{"formula": "tetragonal AgAl3As2Te2", "sg": "P-4m2, #115", "xc": "Boltzmann equation in r2SCAN", "share of the lattice thermal conductivity that is tunnelling between modes at 300 K by the Boltzmann equation in r2SCAN [%]": 3.00, "ratio of the best direction's lattice thermal conductivity to the worst's at 300 K by the Boltzmann equation in r2SCAN": 3.06, "lattice thermal conductivity in r2SCAN at 300 K in the worst direction [W/(m K)]": 1.00, "mean width of the phonons, as a share of their frequency, at 300 K by the Boltzmann equation in r2SCAN [%]": 1.90, "mean lattice thermal conductivity at 300 K by the Boltzmann equation in r2SCAN [W/(m K)]": 2.93}
{"formula": "monoclinic Sr5MoN5", "sg": "C2/m, #12", "xc": "r2SCAN+rVV10", "volume [Å³/atom]": 22.2}
{"formula": "La2InO2", "sg": "I4/mmm", "xc": "r²SCAN", "net moment [μB/atom]": 0.00}
{"formula": "monoclinic Ba2Si3O8", "sg": "P2_1/c, #14", "xc": "r2SCAN0", "electronic permittivity": 2.54, "lowest optical vibration at Γ [cm⁻¹]": 51, "highest vibration at Γ, with the longitudinal shift [cm⁻¹]": 1199}
{"formula": "BaSrPtZn", "sg": "R3m", "xc": "r²SCAN", "shear modulus [GPa]": 9, "Young's modulus [GPa]": 23}
{"formula": "AlTi4N3 MAX phase", "xc": "r²SCAN", "spin polarisation of the current, negative for the minority spin [%]": 0.00, "lowest plasma frequency of any direction [eV]": 1.67, "highest plasma frequency of any direction [eV]": 1.79, "resistivity times mean free path [10⁻¹⁶ Ω m²]": 53.7, "resistivity times mean free path, along the best axis [10⁻¹⁶ Ω m²]": 50.9, "resistivity times mean free path, along the worst axis [10⁻¹⁶ Ω m²]": 55.2}
{"formula": "tetragonal ZrO2", "sg": "P4_2/nmc, #137", "xc": "DD-RSH-CAM with spin-orbit coupling", "calculated excess of the least direct gap over the band gap by DD-RSH-CAM [eV]": 0.08}
{"formula": "orthorhombic K2PdTe2", "sg": "Immm, #71", "xc": "r²SCAN", "shear modulus [GPa]": 11, "Young's modulus [GPa]": 28}
{"formula": "tetragonal MoPt4", "sg": "I4/m, #87", "xc": "r²SCAN", "volume [Å³/atom]": 15.2}
{"formula": "monoclinic BaZnV2O7", "sg": "P2_1/c, #14", "xc": "r2SCAN+U", "net moment [μB/atom]": 0.00}
{"formula": "tetragonal Bi2PdO4", "sg": "P4/ncc, #130", "xc": "strained cells' levels (r2SCAN, without spin-orbit coupling)", "holes' deformation potential [eV]": 2.6}
{"formula": "rhombohedral Bi3ScS6", "sg": "R-3, #148", "xc": "r2SCAN+rVV10", "calculated band gap [eV]": 1.92}
{"formula": "rhombohedral Sr2Zr7O16", "sg": "R-3, #148", "xc": "Boltzmann equation in r2SCAN", "share of the lattice thermal conductivity that is tunnelling between modes at 300 K by the Boltzmann equation in r2SCAN [%]": 11.93, "ratio of the best direction's lattice thermal conductivity to the worst's at 300 K by the Boltzmann equation in r2SCAN": 1.18, "lattice thermal conductivity in r2SCAN at 300 K in the worst direction [W/(m K)]": 5.67, "mean width of the phonons, as a share of their frequency, at 300 K by the Boltzmann equation in r2SCAN [%]": 2.32, "mean lattice thermal conductivity at 300 K by the Boltzmann equation in r2SCAN [W/(m K)]": 6.02}
{"formula": "TiNbB2", "sg": "Amm2", "xc": "r²SCAN", "shear modulus [GPa]": 199, "Young's modulus [GPa]": 469}
{"formula": "Zn(OH)2", "sg": "P212121", "xc": "HSE", "calculated least direct gap [eV]": 4.91}
{"formula": "tetragonal Ca4In2N", "sg": "I4_1/amd, #141", "xc": "linear response in r2SCAN", "electron-phonon coupling λ": 0.22}